First-principles data

Task: estimate the r2SCAN+rVV10 result for CH5B9Br5Cs in P4/nmm, no. 129.
Answer: avg. on-site spring constant k of Cs 19 N/m, avg. on-site spring constant k of B 400 N/m, avg. on-site spring constant k of C 671 N/m, avg. on-site spring constant k of H 173 N/m and avg. on-site spring constant k of Br 105 N/m

Q: What does r2SCAN+rVV10 give for Cu3NbTe2Se2 in Cmm2, no. 35?
A: The avg. on-site spring constant k of Cu is 81 N/m, the avg. on-site spring constant k of Nb is 314 N/m, the avg. on-site spring constant k of Te is 142 N/m and the avg. on-site spring constant k of Se is 145 N/m.

Task: estimate the r2SCAN+U result for KW3Cl9 in P-31m, no. 162.
Answer: avg. on-site spring constant k of K 12 N/m, avg. on-site spring constant k of W 268 N/m and avg. on-site spring constant k of Cl 105 N/m

Task: estimate the r²SCAN result for NaMnSb in P4/nmm, no. 129.
Answer: avg. on-site spring constant k of Na 25 N/m, avg. on-site spring constant k of Mn 85 N/m and avg. on-site spring constant k of Sb 99 N/m